Calculated properties

Rh(100)-mediated conversion of the SiOC(CH$_3$)(CHC(CH$_3$)(O)) adsorbate to acetylacetonate and Si adspecies, acac: acetylacetonate by harmonic transition-state theory on optB88-vdW//rev-vdW-DF2 (remark: the same calculation in rev-vdW-DF2 missed its lab check on barriers; the barrier may be too low, as DFT didn't follow the whole path) => log10 of the forward rate constant in s⁻¹ at 200 °C 7.3, log10 of the forward rate constant in s⁻¹ at 300 °C 8.3, log10 of the forward rate constant in s⁻¹ at 400 °C 9.0, log10(k$_{rev}$/s⁻¹) at 300 °C, per site at unit coverages 7.0
WCl$_5$(ads) → WCl$_4$(ads) + Cl(ads) on WSi$_2$(112) (tetragonal, Si termination, H precoverage 7.2 nm⁻²), cell cross-section 1.24 nm^2 by harmonic transition-state theory on RPBE//rev-vdW-DF2 (remark: the layer rearranges into a higher form than its reference, and a lower one may exist; the surface itself rearranges; may be too fast, as any rise to the separated fragments isn't counted) => log10 of the forward rate constant in s⁻¹ at 200 °C 5.9, log10 of the forward rate constant in s⁻¹ at 300 °C 7.0, log10 of the forward rate constant in s⁻¹ at 400 °C 7.8
elementary step NH$_2$(ads) + O(ads) → NH(ads) + OH(ads) on tetragonal MoSi$_2$(110) (Mo/Si termination) by harmonic transition-state theory on RPBE//rev-vdW-DF2 => log10 of the forward rate constant in s⁻¹ at 200 °C, per site at unit coverages 1.9, log10 of the forward rate constant in s⁻¹ at 300 °C, per site at unit coverages 3.8, log10 of the forward rate constant in s⁻¹ at 400 °C, per site at unit coverages 5.2, log10(k$_{rev}$/s⁻¹) at 300 °C, per site at unit coverages 4.7
the reaction CH3CH2CH* → CH3CH2C* + H* on Al/Cu-terminated η2-CuAl(001) (axes b < c < a) by harmonic transition-state theory on optB88-vdW//rev-vdW-DF2 (remark: the same calculation in rev-vdW-DF2 missed its lab check on barriers) => log10 of the forward rate constant in s⁻¹ at 200 °C -4.0, log10 of the forward rate constant in s⁻¹ at 300 °C -0.9, log10 of the forward rate constant in s⁻¹ at 400 °C 1.2, log10(k$_{rev}$/s⁻¹) at 300 °C, per site at unit coverages 2.8
the reaction AlH(CH3)2* → Al(CH3)2* + H* on Al-terminated θ-CuAl2(001) precovered with 6.8 I per nm², 1.46 nm² cell by harmonic transition-state theory on optB88-vdW//rev-vdW-DF2 (remark: the same calculation in rev-vdW-DF2 missed its lab check on clean surfaces' barriers; the surface itself rearranges; an adsorbed state may be short-lived; the layer rearranges into a higher form than its reference, and a lower one may exist) => log10 of the forward rate constant in s⁻¹ at 200 °C 5.5, log10 of the forward rate constant in s⁻¹ at 300 °C 6.8, log10 of the forward rate constant in s⁻¹ at 400 °C 7.8
reaction Ni(CH2CHCH2)(Cp)* → Ni(CH2CHCH2)* + (Cp)* on Ni-terminated δ-Ni2Si(100) (axes b < a < c) precovered with 2.9 N(CH3)2 per nm², cell cross-section 1.05 nm^2 by harmonic transition-state theory on r²SCAN+rVV10//rev-vdW-DF2 (remark: the same calculation in rev-vdW-DF2 missed its lab check on clean surfaces' barriers; the layer rearranges into a higher form than its reference, and a lower one may exist; an adsorbate's ring lies on the surface, and has nearly left its metal; the barrier may be too high, as the path starts above the reactants' lowest state; may be too fast, as any rise to the separated fragments isn't counted) => log10 of the forward rate constant in s⁻¹ at 200 °C 2.0, log10 of the forward rate constant in s⁻¹ at 300 °C 4.0, log10 of the forward rate constant in s⁻¹ at 400 °C 5.4
reaction Ir(hfac)(CO)2* → Ir(CO)2* + hfac* on Ir(211) precovered with 7.7 NH per nm², 1.82 nm² cell, hfac: hexafluoroacetylacetonate by harmonic transition-state theory on r²SCAN+rVV10//rev-vdW-DF2 (remark: the same calculation in rev-vdW-DF2 missed its lab check on clean surfaces' barriers; an adsorbed state may be short-lived; it may split as it lands; the barrier may be far too high, as the path may not begin at the reactant's lowest pose; DFT didn't follow the whole path; may be too fast, as any rise to the separated fragments isn't counted) => log10 of the forward rate constant in s⁻¹ at 200 °C 4.5, log10 of the forward rate constant in s⁻¹ at 300 °C 6.2, log10 of the forward rate constant in s⁻¹ at 400 °C 7.3
reaction MoHCp(CO)3* → MoH(CO)3* + (Cp)* on Mo(110) precovered with 9.1 CO per nm², cell cross-section 1.75 nm^2 by harmonic transition-state theory on r²SCAN+rVV10//rev-vdW-DF2 (remark: the same calculation in rev-vdW-DF2 missed its lab check on clean surfaces' barriers; only an estimate, as no saddle converged; may be too fast, as any rise to the separated fragments isn't counted) => log10 of the forward rate constant in s⁻¹ at 200 °C -40.2, log10 of the forward rate constant in s⁻¹ at 300 °C -30.3, log10 of the forward rate constant in s⁻¹ at 400 °C -23.4, log₁₀ of the reaction probability per gas-surface collision at 300 °C, without blocking by the layer -11.3
surface reaction Al(N(CH$_3$)$_2$)3Cl(ads) → Al(N(CH$_3$)$_2$)3(ads) + Cl(ads) on RuAl(110) with mixed Al/Ru termination by harmonic transition-state theory on RPBE//rev-vdW-DF2 => log10 of the forward rate constant in s⁻¹ at 200 °C 12.4, log10 of the forward rate constant in s⁻¹ at 300 °C 12.6, log10 of the forward rate constant in s⁻¹ at 400 °C 12.7, log10(k$_{rev}$/s⁻¹) at 300 °C, per site at unit coverages 8.0
reaction Al(CH3)3* → Al(CH3)2* + CH3* on Al/Ni-terminated NiAl(110) precovered with 1.2 dmap per nm², 1.64 nm² cell, dmap: 1-dimethylamino-2-propoxide by harmonic transition-state theory on rev-vdW-DF2 (remark: this method missed its lab check on clean surfaces' barriers; the layer rearranges into a lower form than its reference; counts from the reactant's rearranged layer; the top may be too high, as its layer is in a higher form than the reactant's; the search may have missed a lower arrangement of the layer; may be too fast, as any rise to the separated fragments isn't counted) => log10 of the forward rate constant in s⁻¹ at 200 °C 8.3, log10 of the forward rate constant in s⁻¹ at 300 °C 9.1, log10 of the forward rate constant in s⁻¹ at 400 °C 9.7
elementary step SiF$_2$N(CH$_3$)$_2$* → SiFN(CH$_3$)$_2$* + F* on the Si-terminated ZrSi$_2$(021) surface, axes c < a < b by harmonic transition-state theory on RPBE//rev-vdW-DF2 => log10 of the forward rate constant in s⁻¹ at 200 °C -1.4, log10 of the forward rate constant in s⁻¹ at 300 °C 1.0, log10 of the forward rate constant in s⁻¹ at 400 °C 2.7, log10(k$_{rev}$/s⁻¹) at 300 °C, per site at unit coverages 2.3
reaction Co(CO)$_4$* → Co(CO)$_3$* + CO* on Si-terminated CoSi$_2$(111) precovered with 5.4 CH$_3$ per nm², cell cross-section 1.12 nm^2 by harmonic transition-state theory on RPBE//rev-vdW-DF2 (remark: the surface itself rearranges; only an estimate, as no saddle converged; may be too fast, as any rise to the separated fragments isn't counted) => log10 of the forward rate constant in s⁻¹ at 200 °C 9.1, log10 of the forward rate constant in s⁻¹ at 300 °C 9.8, log10 of the forward rate constant in s⁻¹ at 400 °C 10.3
reaction MoCl$_4$* + Si* → MoCl$_3$* + SiCl* on Si-terminated Mo$_5$Si$_3$(110) by harmonic transition-state theory on r²SCAN+rVV10//rev-vdW-DF2 (remark: the same calculation in rev-vdW-DF2 missed its lab check on barriers; a bond is so stretched that an adsorbate may be little more than its pieces; the barrier may be far too high, as the path may not begin at the reactant's lowest pose; the path may not begin at the reactant's pose) => log10 of the forward rate constant in s⁻¹ at 200 °C, per site at unit coverages 3.4, log10 of the forward rate constant in s⁻¹ at 300 °C, per site at unit coverages 5.1, log10 of the forward rate constant in s⁻¹ at 400 °C, per site at unit coverages 6.4
reaction Si2Cl6* → 2 SiCl3* on Co/Si-terminated CoSi(100) precovered with 20.5 Co per nm², cell cross-section 1.17 nm^2 by harmonic transition-state theory on rev-vdW-DF2 (remark: this method missed its lab check on clean surfaces' barriers; it may split as it lands; the path may rise further; only an estimate, as no saddle converged; may be too fast, as any rise to the separated fragments isn't counted; further bonds break past the saddle) => log10 of the forward rate constant in s⁻¹ at 200 °C 12.1, log10 of the forward rate constant in s⁻¹ at 300 °C 12.1, log10 of the forward rate constant in s⁻¹ at 400 °C 12.1
the reaction Al(N(CH3)2)Cl* → AlCl* + N(CH3)2* on Al-terminated Ni2Al3(10-11) by harmonic transition-state theory on optB88-vdW//rev-vdW-DF2 (remark: the same calculation in rev-vdW-DF2 missed its lab check on barriers) => log10 of the forward rate constant in s⁻¹ at 200 °C 5.0, log10 of the forward rate constant in s⁻¹ at 300 °C 6.4, log10 of the forward rate constant in s⁻¹ at 400 °C 7.4, log10(k$_{rev}$/s⁻¹) at 300 °C, per site at unit coverages 4.6
Ni(PF$_3$)$_4$* → Ni(PF$_3$)$_3$* + PF$_3$* on N(CH$_3$)$_2$-precovered (2.6 nm⁻²) Ni/Si-terminated NiSi(111), cell cross-section 1.54 nm^2 by harmonic transition-state theory on rev-vdW-DF2 (remark: this method missed its lab check on clean surfaces' barriers; no saddle was found on the path; may be too fast, as any rise to the separated fragments isn't counted) => log10 of the forward rate constant in s⁻¹ at 200 °C 3.0, log10 of the forward rate constant in s⁻¹ at 300 °C 5.0, log10 of the forward rate constant in s⁻¹ at 400 °C 6.5, log₁₀ of the reaction probability per gas-surface collision at 300 °C, without blocking by the layer -8.2
reaction Al(CH3CH(CH2)CH3)3* → Al(CH3CH(CH2)CH3)2* + CH3CH(CH2)CH3* on Al/Sc-terminated Al3Sc(111) precovered with 2.0 acac per nm², 2.03 nm² cell, acac: acetylacetonate by harmonic transition-state theory on RPBE//rev-vdW-DF2 (remark: the layer rearranges into a higher form than its reference, and a lower one may exist; may be too fast, as any rise to the separated fragments isn't counted; the reactant is unbound in this method, so this means little) => log10 of the forward rate constant in s⁻¹ at 200 °C 13.0, log10 of the forward rate constant in s⁻¹ at 300 °C 13.1, log10 of the forward rate constant in s⁻¹ at 400 °C 13.1
CH$_2$C(O)CHCO* fragmentation step giving CH$_2$C(CH)O* + CO* on an Pt(111) slab by harmonic transition-state theory on RPBE//rev-vdW-DF2 => log10 of the forward rate constant in s⁻¹ at 200 °C 7.9, log10 of the forward rate constant in s⁻¹ at 300 °C 9.1, log10 of the forward rate constant in s⁻¹ at 400 °C 9.9, log10(k$_{rev}$/s⁻¹) at 300 °C, per site at unit coverages 1.3
reaction Mo((CH3)3CNH)((CH3)3CN)N* → Mo((CH3)3CN)2N* + H* on Mo/N-terminated β-Mo2N(001) by harmonic transition-state theory on RPBE//rev-vdW-DF2 (remark: the program warned about an electronic state; the barrier may be far too high, as the path may not begin at the reactant's lowest pose) => log10 of the forward rate constant in s⁻¹ at 200 °C 0.1, log10 of the forward rate constant in s⁻¹ at 300 °C 2.4, log10 of the forward rate constant in s⁻¹ at 400 °C 4.1, log10(k$_{rev}$/s⁻¹) at 300 °C, per site at unit coverages 3.3
decomposition of Si$_3$H$_8$* to SiH$_3$SiHSiH$_3$* and H* on the Sc/Si-terminated (010) surface of ScSi indexed with c < a < b by harmonic transition-state theory on rev-vdW-DF2 (remark: this method missed its lab check on barriers; it probably has a faster way to split) => log10 of the forward rate constant in s⁻¹ at 200 °C 9.6, log10 of the forward rate constant in s⁻¹ at 300 °C 10.6, log10 of the forward rate constant in s⁻¹ at 400 °C 11.3, log10(k$_{rev}$/s⁻¹) at 300 °C, per site at unit coverages 8.3, log₁₀ of the surface reaction probability per collision from the gas phase at 300 °C 0.0
surface reaction NH$_3$_ads → NH$_2$_ads + H_ads on Ru(0001) with 2.9 × 10¹⁴ cm⁻² of preadsorbed PF$_3$, cell cross-section 1.02 nm^2 by harmonic transition-state theory on rev-vdW-DF2 (remark: this method missed its lab check on clean surfaces' barriers) => log10 of the forward rate constant in s⁻¹ at 200 °C 0.7, log10 of the forward rate constant in s⁻¹ at 300 °C 2.8, log10 of the forward rate constant in s⁻¹ at 400 °C 4.2, log10(k$_{rev}$/s⁻¹) at 300 °C, per site at unit coverages 2.0
the reaction SiH4* → SiH3* + H* on Ru/Si-terminated CsCl-type RuSi(110) precovered with 13.4 O per nm², 0.97 nm² cell by harmonic transition-state theory on optB88-vdW//rev-vdW-DF2 (remark: the same calculation in rev-vdW-DF2 missed its lab check on clean surfaces' barriers; the surface itself rearranges; the layer rearranges into a lower form than its reference; it may split as it lands; the layer has a lower arrangement that the search missed; counts from the reactant's rearranged layer; the top may be too high, as its layer is in a higher form than the reactant's; may include a further rebuilding of the surface; DFT didn't follow the whole path; an earlier saddle may be higher) => log10 of the forward rate constant in s⁻¹ at 200 °C 3.7, log10 of the forward rate constant in s⁻¹ at 300 °C 4.9, log10 of the forward rate constant in s⁻¹ at 400 °C 5.7
elementary step Al(CH$_3$CH(CH$_2$)CH$_3$)Br* → Al(CH$_3$CH(CH$_2$)CH$_3$)* + Br* on Al-terminated D0_23 ZrAl$_3$(110) by harmonic transition-state theory on optB88-vdW//rev-vdW-DF2 (remark: the same calculation in rev-vdW-DF2 missed its lab check on barriers) => log10 of the forward rate constant in s⁻¹ at 200 °C 10.9, log10 of the forward rate constant in s⁻¹ at 300 °C 11.1, log10 of the forward rate constant in s⁻¹ at 400 °C 11.2, log10(k$_{rev}$/s⁻¹) at 300 °C, per site at unit coverages 11.2
elementary step *CH$_2$CHCC → *CHCHCC + *H on the Si/Ti-terminated (131) facet of TiSi$_2$ (C54 structure, a < b < c) by harmonic transition-state theory on optB88-vdW//rev-vdW-DF2 (remark: the same calculation in rev-vdW-DF2 missed its lab check on barriers) => log10 of the forward rate constant in s⁻¹ at 200 °C 6.4, log10 of the forward rate constant in s⁻¹ at 300 °C 7.5, log10 of the forward rate constant in s⁻¹ at 400 °C 8.2, log10(k$_{rev}$/s⁻¹) at 300 °C, per site at unit coverages 8.8
reaction Ti(N(CH3)2)3(Cp)* + H* → Ti(N(CH3)2)3* + CpH* on Si-terminated TiSi(210) (axes b < c < a) by harmonic transition-state theory on RPBE//rev-vdW-DF2 (remark: the path may rise further; a lower path, on which other bonds change too, may exist; an H atom lies under the surface at this top, so a lower path may exist; only an estimate, as no saddle converged) => log10 of the forward rate constant in s⁻¹ at 200 °C, per site at unit coverages 5.7, log10 of the forward rate constant in s⁻¹ at 300 °C, per site at unit coverages 7.3, log10 of the forward rate constant in s⁻¹ at 400 °C, per site at unit coverages 8.3, log10(k$_{rev}$/s⁻¹) at 300 °C, per site at unit coverages 8.7
the reaction Ni(CH2CHCH2)(Cp)* → Ni(CH2CCH2)(Cp)* + H* on Si-terminated NiSi2(111) precovered with 5.2 H per nm², 1.15 nm² cell by harmonic transition-state theory on rev-vdW-DF2 (remark: this method missed its lab check on clean surfaces' barriers; the saddle is mainly another motion than the bond's breaking; may be too fast, as any rise to the separated fragments isn't counted) => log10 of the forward rate constant in s⁻¹ at 200 °C 0.2, log10 of the forward rate constant in s⁻¹ at 300 °C 2.4, log10 of the forward rate constant in s⁻¹ at 400 °C 4.0, log₁₀ of the reaction probability per gas-surface collision at 300 °C, without blocking by the layer -3.0
dissociation of adsorbed CH$_2$CHCCH into adsorbed CH$_2$CHCC and H on the Si/Ti-terminated Ti$_5$Si$_3$(0001) surface by harmonic transition-state theory on r²SCAN+rVV10//rev-vdW-DF2 (remark: the same calculation in rev-vdW-DF2 missed its lab check on barriers; run without spin, with rev-vdW-DF2's change with spin added; the program warned about an electronic state) => log10 of the forward rate constant in s⁻¹ at 200 °C -1.0, log10 of the forward rate constant in s⁻¹ at 300 °C 1.5, log10 of the forward rate constant in s⁻¹ at 400 °C 3.3, log10(k$_{rev}$/s⁻¹) at 300 °C, per site at unit coverages -3.5, log₁₀ of the surface reaction probability per collision from the gas phase at 300 °C 0.0
W(CO)$_4$* fragmentation step giving W(CO)$_3$* + CO* on an W(110) slab by harmonic transition-state theory on optB88-vdW//rev-vdW-DF2 (remark: the same calculation in rev-vdW-DF2 missed its lab check on barriers; a ligand is bound by another atom than usual) => log10 of the forward rate constant in s⁻¹ at 200 °C 5.1
reaction TiBr4* → TiBr3* + Br* on Al-terminated γ-TiAl(110) precovered with 6.6 C2H5 per nm², cell cross-section 1.37 nm^2 by harmonic transition-state theory on RPBE//rev-vdW-DF2 (remark: the surface itself rearranges; may include the slab's own magnetism; the program warned about an electronic state; the barrier may be too high, as the path starts above the reactants' lowest state; the layer rearranges into a higher form than its reference, and a lower one may exist; may include a further rebuilding of the surface; may be too fast, as any rise to the separated fragments isn't counted; the reactant is unbound in this method, so this means little) => log10 of the forward rate constant in s⁻¹ at 200 °C -19.3, log10 of the forward rate constant in s⁻¹ at 300 °C -13.8, log10 of the forward rate constant in s⁻¹ at 400 °C -9.9
Hf(N(CH$_3$)$_2$)3 → Hf(N(CH$_3$)$_2$)2 + N(CH$_3$)$_2$ (all species adsorbed, HfN(100), Hf/N termination) by harmonic transition-state theory on RPBE//rev-vdW-DF2 => log10 of the forward rate constant in s⁻¹ at 200 °C 3.7, log10 of the forward rate constant in s⁻¹ at 300 °C 5.4, log10 of the forward rate constant in s⁻¹ at 400 °C 6.6, log10(k$_{rev}$/s⁻¹) at 300 °C, per site at unit coverages 5.4
elementary step Si$_3$H$_8$* → SiH$_3$SiHSiH$_3$* + H* on the Cl-precovered (6.3 per nm²) Si-terminated PtSi(011) surface, axes b < a < c, cell cross-section 1.58 nm^2 by harmonic transition-state theory on RPBE//rev-vdW-DF2 (remark: the surface itself rearranges; the reactant is unbound in this method, so this means little) => log10 of the forward rate constant in s⁻¹ at 200 °C -8.0, log10 of the forward rate constant in s⁻¹ at 300 °C -4.8, log10 of the forward rate constant in s⁻¹ at 400 °C -2.5